1. GaP (gallium phosphide), Ru_Ga center, spin-polarized, total moment 0 μB at charge state +1 and 1 μB at charge state 0: DFT (r2SCAN) (remark: such energies were too low in their lab check) vertical emission energy if radiative (electron capture at charge +1) 1.00 eV, vertical photoionization energy (electron release from charge 0) 1.35 eV, vertical emission energy if radiative (hole capture at charge 0) 0.49 eV, vertical photoionization energy (hole release from charge +1) 0.85 eV